Calculations on Sr4In6O12S (No. 217) with DFT (PBEsol) yield a CBM effective mass of 0.44 m_0.
Calculations on Y2CuAgSe4 (No. 6) (ε_biax = +1.2% in the (001) plane) with r2SCAN meta-GGA yield a CBM effective mass of 0.72 m_0.